Computed values

[PBEsol on HSE06 geometries] Si, Zn(Si)–Pt(Si), charge -1, spin 1/2, about Cs symmetry, nucleus: Pt with 3 Si at 2.32 to 2.34 Å and 1 Zn at 2.54 Å, part of the defect and with the most spin (remark: transition-metal guests' couplings missed their lab check; sensitive to the k-mesh; rough, as it's sensitive to the k-mesh; the orbital term is left out, and may be large): axial hyperfine parameter b for platinum-195 (defined by A∥ = a + 2b) = 91.8 MHz